In experiments on unstrained Cu2ZnSnSe4 (kesterite, I-4), the band gap is 1.05 eV (300 K, direct). We ran hybrid DFT (HSE06) on kesterite-type CZTSe (-3% [100] uniaxial strain) and found that its calculated bandgap is 0.75 eV.